Calculated properties

Calculations on H in an interstitial position in amorphous In-Ga-Sn-Zn oxide (In:Ga:Sn:Zn = 2:1:1:2) (S3 (145-atom structural model)) with HISS + transition-state theory with r2SCAN prefactors (remark: a learned potential made the glass; the activation energy is too high, to judge by measurements on In-Ga-Zn oxides) yield a log₁₀(D / cm² s⁻¹) at 100 °C for EF = E_CBM, including trapping at q = -1 of -16.9, a log₁₀(D / cm² s⁻¹) at 200 °C for EF = E_CBM, including trapping at q = -1 of -13.6, a log₁₀(D / cm² s⁻¹) at 300 °C for EF = E_CBM, including trapping at q = -1 of -11.4 and a log₁₀(D / cm² s⁻¹) at 400 °C for EF = E_CBM, including trapping at q = -1 of -9.9.
With HSE06 + transition-state theory with r2SCAN prefactors, we obtain for interstitial H in amorphous In-Ga-Zn oxide (In:Ga:Zn = 3:2:1) (mean over samples) (remark: a learned potential made the glass; the activation energy is too high, to judge by measurements) a log₁₀(D / cm² s⁻¹) at 100 °C for EF = E_CBM, including trapping at q = -1 of -17.0.
With HISS + transition-state theory with r2SCAN prefactors, we obtain for H interstitial in amorphous In-Ga-Zn-O (In:Ga:Zn = 4:1:1) (sample average) (remark: a learned potential made the glass; the activation energy is too high, to judge by measurements) a log₁₀(D / cm² s⁻¹) at 100 °C for EF = E_CBM, including trapping at q = -1 of -20.8, a log₁₀(D / cm² s⁻¹) at 200 °C for EF = E_CBM, including trapping at q = -1 of -16.7 and a log₁₀(D / cm² s⁻¹) at 300 °C for EF = E_CBM, including trapping at q = -1 of -14.0.
Calculations on interstitial H in amorphous In-Si oxide (In:Si = 5:1) (155-atom sample no. 3) with r2SCAN + transition-state theory (remark: a learned potential made the glass; the activation energy is too high, to judge by measurements on In-Ga-Zn oxides) yield a log10(D [cm²/s]) (q = +1, T = 100 °C) of -20.5, a log10(D [cm²/s]) (q = +1, T = 200 °C) of -16.4, a log10(D [cm²/s]) (q = +1, T = 300 °C) of -13.7 and a log10(D [cm²/s]) (q = +1, T = 400 °C) of -11.9.
Calculations on interstitial H in amorphous In-Ga-Zn oxide (In:Ga:Zn = 1:3:6) (154-atom sample no. 1) with HSE06 + transition-state theory with r2SCAN prefactors (remark: a learned potential made the glass; the activation energy is too high, to judge by measurements) yield a log10(D [cm²/s]) (q = +1, T = 100 °C) of -16.6, a log10(D [cm²/s]) (q = +1, T = 200 °C) of -13.4, a log10(D [cm²/s]) (q = +1, T = 300 °C) of -11.4 and a log10(D [cm²/s]) (q = +1, T = 400 °C) of -9.9.
With r2SCAN + transition-state theory, we obtain for hydrogen interstitial (H_i) in amorphous In-Ga oxide with In:Ga = 1:1 (S6 (180-atom structural model)) (remark: a learned potential made the glass; the activation energy is too high, to judge by measurements) a log10(D [cm²/s]) (q = +1, T = 100 °C) of -18.9, a log10(D [cm²/s]) (q = +1, T = 200 °C) of -15.2 and a log10(D [cm²/s]) (q = +1, T = 300 °C) of -12.8.
With r2SCAN + transition-state theory, we obtain for hydrogen interstitial (H_i) in amorphous In-Sn oxide with In:Sn = 5:1 (S2 (155-atom structural model)) (remark: a learned potential made the glass; the activation energy is too high, to judge by measurements on In-Ga-Zn oxides) a log10(D [cm²/s]) (q = +1, T = 100 °C) of -21.3, a log10(D [cm²/s]) (q = +1, T = 200 °C) of -17.3, a log10(D [cm²/s]) (q = +1, T = 300 °C) of -14.7 and a log10(D [cm²/s]) (q = +1, T = 400 °C) of -12.9.
Calculations on hydrogen interstitial (H_i) in amorphous In-Ti oxide with In:Ti = 5:1 (S2 (155-atom structural model)) with HSE06 (relaxed in HSE06) + transition-state theory with r2SCAN prefactors (remark: a learned potential made the glass; the activation energy is too high, to judge by measurements on In-Ga-Zn oxides) yield a log10(D [cm²/s]) (q = +1, T = 100 °C) of -21.1, a log10(D [cm²/s]) (q = +1, T = 200 °C) of -16.7, a log10(D [cm²/s]) (q = +1, T = 300 °C) of -13.9 and a log10(D [cm²/s]) (q = +1, T = 400 °C) of -11.8.
With DD-PBE0 + transition-state theory with r2SCAN prefactors, we obtain for hydrogen interstitial (H_i) in amorphous In-W oxide with In:W = 5:1 (S3 (165-atom structural model)) (remark: a learned potential made the glass; the activation energy is too high, to judge by measurements on In-Ga-Zn oxides) a log₁₀(D / cm² s⁻¹) at 100 °C for EF = E_CBM, including trapping at q = -1 of -24.1, a log₁₀(D / cm² s⁻¹) at 200 °C for EF = E_CBM, including trapping at q = -1 of -19.2, a log₁₀(D / cm² s⁻¹) at 300 °C for EF = E_CBM, including trapping at q = -1 of -15.9 and a log₁₀(D / cm² s⁻¹) at 400 °C for EF = E_CBM, including trapping at q = -1 of -13.7.
Calculations on hydrogen interstitial (H_i) in amorphous Sn-Zn oxide with Sn:Zn = 1:2 (S3 (154-atom structural model)) with HISS + transition-state theory with r2SCAN prefactors (remark: a learned potential made the glass; the activation energy is too high, to judge by measurements on In-Ga-Zn oxides) yield a log10(D [cm²/s]) (q = +1, T = 100 °C) of -19.8, a log10(D [cm²/s]) (q = +1, T = 200 °C) of -15.9, a log10(D [cm²/s]) (q = +1, T = 300 °C) of -13.3 and a log10(D [cm²/s]) (q = +1, T = 400 °C) of -11.5.
With r2SCAN + transition-state theory, we obtain for H interstitial in amorphous In-Ga-Zn-O (In:Ga:Zn = 1:4:1) (S5 (174-atom structural model)) (remark: a learned potential made the glass; the activation energy is too high, to judge by measurements) a log₁₀(D / cm² s⁻¹) at 300 °C for EF = E_CBM, including trapping at q = -1 of -13.0.
Calculations on interstitial H in amorphous Sn-Zn oxide (Sn:Zn = 1:1) (155-atom sample no. 6) with HSE06 + transition-state theory with r2SCAN prefactors (remark: a learned potential made the glass; the activation energy is too high, to judge by measurements on In-Ga-Zn oxides) yield a log10(D [cm²/s]) (q = +1, T = 100 °C) of -16.5, a log10(D [cm²/s]) (q = +1, T = 200 °C) of -13.2, a log10(D [cm²/s]) (q = +1, T = 300 °C) of -11.1 and a log10(D [cm²/s]) (q = +1, T = 400 °C) of -9.7.
With HSE06 + transition-state theory with r2SCAN prefactors, we obtain for interstitial H in amorphous Ga-Zn oxide (Ga:Zn = 1:2) (mean over samples) (remark: a learned potential made the glass; the activation energy is too high, to judge by measurements) a log₁₀(D / cm² s⁻¹) at 100 °C for EF = E_CBM, including trapping at q = -1 of -18.8 and a log₁₀(D / cm² s⁻¹) at 200 °C for EF = E_CBM, including trapping at q = -1 of -15.2.
With HSE06 + transition-state theory with r2SCAN prefactors, we obtain for V_O in a-In-Ga-Zn-O (In:Ga:Zn = 3:1:1) (S7 (168-atom structural model)) (remark: a learned potential made the glass; not checked against measurements; the highest saddle's energy is only estimated; corrected for the glass's own relaxation) a log10(D [cm²/s]) (q = +2, T = 100 °C) of -16.2, a log10(D [cm²/s]) (q = +2, T = 200 °C) of -12.9, a log10(D [cm²/s]) (q = +2, T = 300 °C) of -10.8 and a log10(D [cm²/s]) (q = +2, T = 400 °C) of -9.2.
With HISS + transition-state theory with r2SCAN prefactors, we obtain for interstitial H in amorphous In-W-Zn oxide (In:W:Zn = 3:1:2) (155-atom sample no. 5) (remark: a learned potential made the glass; the activation energy is too high, to judge by measurements on In-Ga-Zn oxides) a log10(D [cm²/s]) (q = +1, T = 100 °C) of -18.1, a log10(D [cm²/s]) (q = +1, T = 200 °C) of -14.7, a log10(D [cm²/s]) (q = +1, T = 300 °C) of -12.5 and a log10(D [cm²/s]) (q = +1, T = 400 °C) of -10.9.
With HISS + transition-state theory with r2SCAN prefactors, we obtain for interstitial H in amorphous In-Zn oxide (In:Zn = 1:3) (153-atom sample no. 4) (remark: a learned potential made the glass; the activation energy is too high, to judge by measurements) a log10(D [cm²/s]) (q = +1, T = 100 °C) of -15.3.